Relaxed structures from a DFT study of Na on Cd's site at the Cd core of the Frank partial of interstitial type in CdTe (F-43m)

They can include metastable forms and reference structures, such as a clean host or a free molecule. Learned potentials proposed many of the starting structures, and made any amorphous part.

The defect in the dipole's cell (Cd311NaTe312, charge +1), relaxed in r2SCAN:
624
Lattice="24.1519 -24.6526 0.0031 23.9229 24.6526 -0.1369 0 0 18.5481" pbc="T T T"
Te 33.381 -8.479 -0.054
Cd 28.033 -7.134 -0.05
Te 28.082 -4.291 -0.056
Cd 30.792 -3.393 -0.059
Te 30.816 -0.563 -0.059
Te 25.307 3.313 -0.063
Te 33.496 3.554 -0.098
Cd 28.028 4.244 -0.078
Te 19.869 7.132 -0.07
Te 28.039 7.102 -0.09
Cd 22.593 8.007 -0.084
Cd 30.696 8.157 -0.106
Cd 38.528 9.308 -0.133
Te 30.756 11.026 -0.116
Te 14.643 11.633 -0.064
Cd 33.286 12.367 -0.119
Cd 25.473 -22.218 -0.004
Te 27.931 -15.606 -0.028
Cd 30.621 -14.754 -0.028
Te 14.697 -12.513 0.014
Te 30.64 -11.936 -0.037
Te 22.632 -11.831 -0.03
Cd 17.265 -11.251 -0.009
Cd 33.409 -11.338 -0.041
Cd 25.3 -10.86 -0.038
Te 9.507 -9.454 0.005
Te 17.365 -8.408 -0.01
Cd 12.06 -8.15 0.024
Te 25.332 -8.023 -0.043
Cd 19.942 -7.164 -0.026
Te 12.23 -5.325 0.048
Cd 6.776 -5.098 0.012
Te 19.967 -4.305 -0.028
Cd 22.641 -3.311 -0.037
Te 6.72 -2.278 -0.002
Te 22.602 -0.454 -0.043
Cd 17.06 0.31 -0.039
Cd 25.315 0.46 -0.034
Te 17.018 3.323 0.011
Cd 19.746 4.248 -0.044
Te 11.858 8.557 0.02
Cd 14.697 8.762 -0.041
Cd 11.823 5.799 0.294
Te 8.085 1.562 2.006
Cd 13.676 -1.024 2.089
Te 40.355 1.366 2.124
Cd 45.466 2.389 2.13
Te 37.442 -9.053 2.245
Te 40.268 -5.837 2.195
Cd 43.021 -5.18 2.185
Te 16.011 -4.679 2.234
Te 32.165 -4.491 2.233
Te 43.159 -2.366 2.154
Cd 40.555 -1.41 2.239
Cd 8.068 -1.235 2.223
Te 35.108 -1.025 2.21
Cd 29.46 0.444 2.195
Cd 5.387 2.404 2.183
Te 29.429 3.316 2.248
Te 12.861 4.11 2.232
Cd 32.079 4.405 2.194
Te 37.349 4.551 2.194
Cd 39.938 5.765 2.2
Te 23.962 7.078 2.238
Te 32.077 7.284 2.233
Cd 26.663 8.024 2.229
Cd 18.596 8.211 2.248
Cd 34.565 8.707 2.165
Te 26.731 10.874 2.212
Te 18.651 11.071 2.236
Te 34.692 11.551 2.186
Cd 21.381 11.857 2.22
Cd 29.387 11.921 2.204
Cd 13.346 12.728 2.249
Te 21.421 14.695 2.199
Te 29.459 14.771 2.191
Cd 24.111 15.605 2.192
Cd 16.104 15.992 2.214
Cd 32.046 15.978 2.196
Te 24.111 18.439 2.171
Cd 26.762 19.426 2.177
Cd 24.122 23.233 2.154
Te 24.18 -23.251 2.267
Te 21.373 -19.45 2.296
Te 29.206 -19.438 2.273
Cd 24.001 -18.421 2.293
Te 16.012 -16.073 2.331
Te 31.926 -15.741 2.279
Te 23.956 -15.597 2.291
Cd 18.611 -14.904 2.307
Cd 26.615 -14.632 2.283
Te 34.691 -12.345 2.303
Te 18.661 -12.072 2.307
Te 26.636 -11.803 2.283
Cd 13.294 -11.74 2.334
Cd 21.273 -10.927 2.292
Cd 29.337 -10.933 2.279
Te 21.32 -8.081 2.288
Te 29.373 -8.097 2.271
Cd 15.951 -7.535 2.278
Cd 32.12 -7.359 2.259
Cd 23.989 -7.08 2.281
Te 8.231 -5.846 2.309
Te 24.038 -4.231 2.274
Cd 34.967 -3.939 2.26
Cd 18.566 -3.398 2.292
Cd 26.743 -3.31 2.262
Te 2.835 -2.391 2.315
Te 18.504 -0.512 2.29
Te 26.738 -0.457 2.277
Cd 21.203 0.471 2.273
Te 21.166 3.332 2.273
Cd 23.903 4.226 2.257
Cd 15.649 4.583 2.254
Cd 7.7 6.104 2.274
Te 15.843 7.503 2.264
Te 13.433 -8.903 2.36
Cd 10.808 -4.592 2.363
Cd 10.54 9.48 2.369
Te 10.88 -1.754 2.452
Cd 37.829 2.01 3.173
Cd 36.909 -0.408 4.324
Cd 11.784 5.472 4.443
Cd 25.498 -22.235 4.535
Cd 38.936 -4.928 4.518
Te 39.124 -2.122 4.528
Cd 44.416 -1.419 4.487
Te 44.291 1.384 4.481
Te 3.997 1.452 4.473
Cd 41.63 2.223 4.491
Cd 8.977 2.368 4.535
Te 33.534 3.459 4.546
Te 41.376 5.025 4.498
Cd 35.905 5.187 4.549
Te 35.947 8.007 4.524
Cd 38.502 9.311 4.506
Te 22.687 10.861 4.537
Te 30.756 11.034 4.531
Cd 25.376 11.804 4.529
Cd 33.306 12.338 4.514
Te 25.434 14.648 4.509
Te 17.383 14.987 4.54
Cd 20.131 15.682 4.519
Cd 28.092 15.657 4.507
Te 20.149 18.504 4.503
Te 28.112 18.497 4.484
Cd 22.83 19.408 4.498
Te 22.882 22.238 4.481
Te 25.298 -19.411 4.598
Cd 20.062 -18.534 4.622
Cd 27.936 -18.436 4.59
Te 20.002 -15.724 4.626
Te 27.922 -15.615 4.595
Cd 30.607 -14.76 4.579
Cd 22.633 -14.655 4.614
Te 14.703 -12.513 4.645
Te 30.631 -11.939 4.597
Te 22.641 -11.823 4.612
Cd 33.39 -11.312 4.62
Cd 17.262 -11.226 4.614
Cd 25.311 -10.842 4.604
Te 33.362 -8.464 4.589
Te 17.35 -8.382 4.596
Te 25.361 -8 4.599
Cd 36.148 -7.999 4.58
Cd 19.941 -7.175 4.605
Cd 28.063 -7.089 4.59
Cd 6.8 -5.059 4.601
Te 36.115 -5.107 4.593
Te 19.983 -4.315 4.591
Te 28.143 -4.236 4.581
Cd 14.697 -3.932 4.626
Cd 30.896 -3.437 4.567
Cd 22.653 -3.305 4.587
Te 6.835 -2.23 4.565
Cd 4.152 -1.365 4.6
Te 30.87 -0.527 4.571
Te 22.631 -0.45 4.582
Cd 17.104 0.409 4.615
Cd 25.345 0.468 4.59
Te 25.313 3.319 4.579
Te 16.971 3.363 4.573
Cd 19.726 4.249 4.581
Cd 28.03 4.244 4.565
Te 8.976 5.173 4.597
Te 19.866 7.132 4.568
Te 28.041 7.101 4.55
Cd 22.59 8.008 4.556
Cd 30.692 8.174 4.553
Te 11.842 8.319 4.619
Cd 14.649 8.733 4.564
Te 14.605 11.601 4.569
Cd 17.386 12.15 4.55
Te 9.512 -9.473 4.651
Cd 12.036 -8.109 4.68
Te 14.587 -1.074 4.678
Te 12.143 -5.275 4.751
Te 11.718 1.768 4.937
Cd 33.393 0.636 5.011
Cd 11.556 -1.091 5.078
Cd 37.671 1.765 6.029
Cd 43.009 -5.187 6.826
Te 43.154 -2.376 6.809
Te 40.342 1.342 6.842
Te 7.672 1.405 6.794
Cd 45.578 2.391 6.777
Cd 39.911 5.724 6.795
Te 26.727 10.875 6.849
Te 34.686 11.553 6.845
Cd 29.382 11.924 6.848
Te 21.427 14.687 6.834
Te 29.449 14.772 6.831
Cd 24.115 15.6 6.828
Cd 32.031 15.987 6.822
Te 24.137 18.434 6.809
Cd 26.789 19.43 6.802
Cd 24.171 23.248 6.776
Te 24.291 -23.234 6.889
Te 21.399 -19.451 6.929
Te 29.202 -19.394 6.919
Cd 24.021 -18.417 6.915
Te 31.908 -15.706 6.908
Te 23.976 -15.592 6.925
Cd 18.586 -14.909 6.936
Cd 26.636 -14.627 6.919
Te 34.697 -12.397 6.91
Te 18.647 -12.072 6.932
Te 26.652 -11.794 6.919
Cd 21.261 -10.928 6.928
Cd 29.35 -10.912 6.915
Te 37.442 -9.072 6.891
Te 21.317 -8.079 6.923
Te 29.402 -8.068 6.908
Cd 15.981 -7.6 6.944
Cd 32.151 -7.316 6.912
Cd 23.985 -7.074 6.912
Te 8.168 -5.837 6.949
Te 40.251 -5.818 6.861
Te 16.099 -4.75 6.926
Te 32.215 -4.427 6.904
Te 24.04 -4.223 6.907
Cd 34.994 -3.77 6.888
Cd 18.613 -3.383 6.909
Cd 26.747 -3.308 6.896
Te 2.884 -2.385 6.907
Cd 40.544 -1.447 6.88
Te 35.167 -0.687 6.867
Te 18.549 -0.505 6.909
Te 26.767 -0.452 6.907
Cd 29.488 0.443 6.914
Cd 21.235 0.477 6.896
Cd 5.066 2.449 6.871
Te 21.157 3.338 6.9
Te 29.443 3.311 6.887
Cd 23.892 4.231 6.891
Cd 32.109 4.357 6.879
Te 37.349 4.422 6.854
Cd 7.712 6.154 6.903
Te 23.961 7.081 6.876
Te 32.085 7.238 6.865
Te 15.815 7.488 6.897
Cd 26.66 8.026 6.864
Cd 18.588 8.204 6.884
Cd 34.55 8.717 6.869
Cd 10.541 9.409 6.91
Te 18.644 11.06 6.865
Cd 21.377 11.849 6.853
Cd 13.344 12.714 6.894
Cd 16.099 16.013 6.861
Te 15.993 -16.105 6.952
Cd 13.3 -11.762 6.968
Te 13.446 -8.929 6.975
Cd 8.082 -1.405 6.951
Cd 15.906 4.536 6.962
Cd 10.698 -4.512 7.082
Te 12.98 4.725 7.098
Te 10.756 -1.742 7.596
Te 12.014 2.142 7.646
Te 14.537 -0.909 8.813
Cd 9.214 2.525 8.802
Te 38.932 -2.005 9.086
Cd 44.45 -1.413 9.115
Te 44.287 1.393 9.069
Cd 41.644 2.343 9.14
Te 41.383 5.114 9.116
Te 35.984 7.875 9.14
Cd 38.5 9.272 9.144
Cd 28.078 15.651 9.147
Te 20.169 18.509 9.132
Te 28.083 18.485 9.135
Cd 22.846 19.421 9.123
Te 22.919 22.25 9.1
Cd 25.465 -22.221 9.248
Te 25.288 -19.4 9.241
Cd 20.092 -18.508 9.244
Cd 27.925 -18.427 9.24
Te 27.928 -15.61 9.24
Cd 30.618 -14.759 9.242
Cd 22.64 -14.651 9.24
Te 30.635 -11.94 9.233
Te 22.642 -11.82 9.242
Cd 33.405 -11.352 9.23
Cd 25.31 -10.84 9.233
Te 33.367 -8.494 9.217
Te 25.355 -8 9.228
Cd 36.142 -7.958 9.195
Cd 19.945 -7.164 9.242
Cd 28.057 -7.095 9.222
Te 36.099 -5.068 9.198
Cd 38.936 -4.81 9.179
Te 19.977 -4.303 9.242
Te 28.128 -4.241 9.215
Cd 14.671 -3.752 9.152
Cd 30.862 -3.401 9.219
Cd 22.652 -3.306 9.228
Te 30.962 -0.512 9.212
Te 22.626 -0.449 9.221
Cd 17.053 0.31 9.233
Cd 25.343 0.464 9.22
Te 3.94 1.434 9.228
Te 25.31 3.316 9.207
Te 33.53 3.366 9.206
Cd 19.741 4.249 9.228
Cd 28.028 4.242 9.204
Cd 35.89 5.005 9.222
Te 9.051 5.265 9.213
Te 19.864 7.131 9.203
Te 28.034 7.098 9.185
Cd 22.585 8.009 9.191
Cd 30.693 8.143 9.184
Cd 14.697 8.756 9.23
Te 22.678 10.86 9.176
Te 30.755 11.012 9.161
Te 14.645 11.626 9.203
Cd 25.368 11.795 9.167
Cd 17.423 12.166 9.188
Cd 33.282 12.363 9.153
Te 25.425 14.638 9.15
Te 17.408 14.996 9.166
Cd 20.155 15.69 9.156
Te 20.006 -15.701 9.251
Te 14.697 -12.54 9.284
Cd 17.26 -11.26 9.261
Te 9.504 -9.458 9.277
Te 17.369 -8.414 9.261
Cd 12.057 -8.151 9.296
Te 12.226 -5.326 9.321
Cd 6.775 -5.096 9.285
Te 6.723 -2.277 9.271
Cd 4.065 -1.384 9.262
Cd 33.687 0.461 9.329
Te 17.014 3.322 9.285
Te 11.857 8.556 9.291
Cd 37.114 0.328 9.374
Cd 11.819 5.798 9.568
Cd 40.535 -1.385 11.298
Te 8.076 1.562 11.28
Cd 43.03 -5.172 11.45
Te 43.143 -2.364 11.411
Cd 13.672 -1.023 11.361
Cd 45.501 2.393 11.399
Cd 34.559 8.7 11.432
Te 24.121 18.432 11.449
Cd 24.146 23.233 11.44
Te 24.211 -23.253 11.542
Te 29.197 -19.442 11.544
Te 31.922 -15.749 11.549
Te 37.444 -9.076 11.497
Te 29.339 -8.121 11.547
Cd 15.951 -7.538 11.546
Cd 32.088 -7.427 11.539
Te 40.276 -5.831 11.453
Te 16.011 -4.681 11.503
Te 32.08 -4.557 11.537
Te 24.041 -4.228 11.542
Cd 34.851 -3.97 11.539
Cd 26.747 -3.313 11.539
Cd 8.065 -1.235 11.5
Te 26.767 -0.458 11.524
Cd 29.493 0.438 11.518
Cd 21.203 0.469 11.532
Te 40.524 1.401 11.502
Cd 5.375 2.399 11.455
Te 21.162 3.33 11.543
Te 29.435 3.304 11.52
Te 12.857 4.108 11.505
Cd 23.896 4.227 11.527
Cd 32.111 4.32 11.539
Cd 15.646 4.58 11.529
Te 37.417 4.604 11.543
Cd 40.009 5.786 11.475
Cd 7.693 6.096 11.546
Te 23.955 7.079 11.51
Te 32.095 7.213 11.487
Te 15.84 7.499 11.538
Cd 26.654 8.023 11.504
Cd 18.593 8.205 11.524
Te 26.726 10.874 11.485
Te 18.651 11.063 11.509
Te 34.69 11.544 11.453
Cd 21.38 11.852 11.499
Cd 29.38 11.927 11.471
Cd 13.346 12.71 11.515
Te 21.426 14.689 11.479
Te 29.455 14.775 11.462
Cd 24.114 15.599 11.47
Cd 16.1 16.001 11.477
Cd 32.044 15.979 11.468
Cd 26.769 19.426 11.455
Te 21.382 -19.448 11.569
Cd 24.009 -18.426 11.564
Te 16.021 -16.056 11.603
Te 23.957 -15.602 11.562
Cd 18.618 -14.892 11.58
Cd 26.614 -14.641 11.554
Te 34.689 -12.356 11.575
Te 18.664 -12.063 11.579
Te 26.623 -11.813 11.555
Cd 13.295 -11.745 11.597
Cd 29.323 -10.956 11.551
Cd 21.276 -10.921 11.562
Te 13.434 -8.908 11.628
Te 21.322 -8.076 11.559
Cd 23.992 -7.078 11.551
Te 8.229 -5.846 11.582
Cd 10.806 -4.591 11.637
Cd 18.567 -3.399 11.559
Te 2.856 -2.393 11.595
Te 18.503 -0.514 11.556
Cd 37.7 1.82 11.606
Cd 10.536 9.471 11.642
Te 10.877 -1.753 11.726
Te 34.717 -1.015 11.656
Cd 36.856 -0.315 13.502
Te 39.065 -2.098 13.608
Cd 44.415 -1.427 13.735
Cd 11.78 5.469 13.717
Cd 25.499 -22.239 13.824
Cd 36.142 -8.043 13.824
Te 36.116 -5.17 13.799
Cd 38.932 -4.892 13.76
Te 6.84 -2.231 13.845
Te 22.62 -0.454 13.84
Cd 25.334 0.463 13.831
Cd 33.364 0.452 13.764
Te 44.378 1.379 13.771
Te 4 1.45 13.755
Cd 8.972 2.365 13.809
Te 25.306 3.314 13.842
Te 16.97 3.361 13.847
Te 33.542 3.372 13.847
Cd 28.023 4.235 13.844
Te 41.419 5.06 13.791
Cd 35.87 5.178 13.847
Te 19.865 7.129 13.844
Te 28.042 7.095 13.812
Cd 22.59 8.004 13.835
Te 35.933 8.006 13.792
Cd 30.694 8.17 13.784
Cd 14.648 8.727 13.84
Cd 38.487 9.308 13.77
Te 22.687 10.858 13.815
Te 30.756 11.03 13.785
Te 14.605 11.594 13.842
Cd 25.376 11.802 13.805
Cd 17.386 12.143 13.821
Cd 33.306 12.338 13.78
Te 25.435 14.646 13.789
Te 17.387 14.978 13.796
Cd 20.132 15.685 13.793
Cd 28.092 15.657 13.783
Te 20.154 18.507 13.771
Te 28.114 18.496 13.764
Cd 22.838 19.405 13.772
Te 22.884 22.233 13.752
Te 25.293 -19.415 13.877
Cd 20.099 -18.514 13.904
Cd 27.932 -18.445 13.865
Te 20.016 -15.708 13.897
Te 27.916 -15.626 13.868
Cd 30.602 -14.777 13.851
Cd 22.645 -14.65 13.886
Te 14.698 -12.513 13.913
Te 30.621 -11.958 13.867
Te 22.636 -11.821 13.886
Cd 33.382 -11.339 13.895
Cd 17.256 -11.226 13.885
Cd 25.306 -10.851 13.879
Te 9.513 -9.473 13.921
Te 33.351 -8.495 13.868
Te 17.346 -8.381 13.867
Cd 12.038 -8.11 13.948
Te 25.34 -8.012 13.875
Cd 19.937 -7.176 13.876
Cd 28.041 -7.113 13.874
Cd 6.803 -5.06 13.878
Te 19.977 -4.317 13.86
Te 28.094 -4.264 13.869
Cd 14.698 -3.932 13.896
Cd 30.839 -3.456 13.872
Cd 22.647 -3.31 13.855
Cd 4.157 -1.366 13.888
Te 14.588 -1.074 13.949
Te 30.744 -0.561 13.912
Cd 17.106 0.407 13.885
Cd 41.75 2.268 13.869
Cd 19.726 4.246 13.855
Te 8.971 5.171 13.871
Te 11.839 8.315 13.895
Te 12.144 -5.276 14.022
Te 11.715 1.768 14.21
Cd 11.557 -1.093 14.352
Cd 37.8 2.035 14.613
Cd 40.522 -1.352 15.864
Te 35.214 -0.976 15.933
Cd 34.938 -3.874 16.049
Te 43.111 -2.357 16.047
Te 40.229 1.398 16.049
Cd 39.9 5.773 16.048
Te 40.254 -5.84 16.081
Cd 43.001 -5.172 16.079
Te 7.673 1.405 16.073
Cd 45.595 2.386 16.095
Cd 32.083 4.389 16.145
Te 37.393 4.421 16.088
Te 23.968 7.076 16.148
Te 32.071 7.275 16.105
Cd 26.669 8.022 16.133
Cd 34.542 8.728 16.135
Te 26.732 10.872 16.121
Te 18.643 11.062 16.141
Te 34.685 11.564 16.116
Cd 21.376 11.851 16.13
Cd 29.388 11.918 16.11
Te 21.424 14.691 16.111
Te 29.453 14.768 16.102
Cd 24.114 15.601 16.106
Cd 16.098 15.992 16.113
Cd 32.034 15.985 16.094
Te 24.134 18.436 16.09
Cd 26.789 19.428 16.081
Cd 24.158 23.243 16.054
Te 24.305 -23.238 16.188
Te 21.403 -19.456 16.222
Te 29.2 -19.395 16.197
Cd 24.022 -18.423 16.2
Te 16.001 -16.065 16.217
Te 31.905 -15.709 16.185
Te 23.972 -15.599 16.202
Cd 18.599 -14.895 16.204
Cd 26.633 -14.642 16.194
Te 34.694 -12.403 16.19
Te 18.643 -12.062 16.206
Cd 13.299 -11.757 16.236
Te 26.639 -11.812 16.194
Cd 21.259 -10.929 16.203
Cd 29.339 -10.943 16.188
Te 37.442 -9.085 16.152
Te 13.446 -8.924 16.247
Te 21.302 -8.083 16.199
Te 29.376 -8.105 16.184
Cd 15.981 -7.598 16.216
Cd 32.121 -7.352 16.184
Cd 23.97 -7.086 16.19
Te 8.172 -5.839 16.224
Te 16.097 -4.748 16.198
Te 32.158 -4.485 16.188
Te 24.007 -4.238 16.184
Cd 18.613 -3.383 16.182
Cd 26.711 -3.323 16.186
Te 2.874 -2.387 16.187
Cd 8.086 -1.405 16.23
Te 18.549 -0.506 16.18
Te 26.671 -0.471 16.176
Cd 21.237 0.474 16.165
Cd 5.067 2.449 16.153
Te 21.158 3.335 16.173
Te 29.422 3.301 16.155
Cd 23.895 4.223 16.165
Cd 15.908 4.536 16.237
Cd 7.71 6.151 16.179
Te 15.816 7.489 16.175
Cd 18.589 8.204 16.161
Cd 10.538 9.404 16.186
Cd 13.343 12.703 16.168
Cd 29.377 0.422 16.271
Cd 10.703 -4.514 16.356
Te 12.981 4.724 16.372
Te 10.761 -1.744 16.871
Te 12.015 2.142 16.919
Te 14.542 -0.908 18.089
Cd 9.219 2.528 18.076
Te 39.271 -2.078 18.34
Na 33.639 0.505 18.32
Cd 41.573 2.364 18.319
Te 36.133 -5.068 18.424
Cd 38.97 -4.881 18.415
Cd 14.674 -3.751 18.427
Cd 44.394 -1.4 18.362
Cd 36.635 -1.343 18.393
Te 44.216 1.405 18.354
Cd 35.812 5.093 18.376
Te 41.349 5.131 18.391
Te 36.008 7.925 18.413
Te 22.683 10.859 18.449
Cd 25.374 11.794 18.439
Te 25.427 14.637 18.425
Te 17.4 15.004 18.438
Cd 28.083 15.645 18.421
Cd 20.147 15.703 18.426
Te 20.149 18.525 18.398
Te 28.085 18.48 18.412
Cd 22.83 19.43 18.396
Te 22.87 22.262 18.368
Te 25.292 -19.398 18.526
Cd 20.07 -18.517 18.523
Cd 27.93 -18.423 18.52
Te 19.997 -15.708 18.525
Cd 22.632 -14.661 18.516
Cd 36.162 -7.976 18.463
Cd 4.062 -1.385 18.538
Te 3.945 1.433 18.513
Te 9.054 5.267 18.488
Cd 17.423 12.172 18.463
